{"compound": "WCr4Pt", "space_group": "F-43m", "method": "r²SCAN", "colour CIELAB (L*)": 84, "colour CIELAB (a*)": 0.00, "colour CIELAB (b*)": 1, "colour CIELAB (C*)": 1}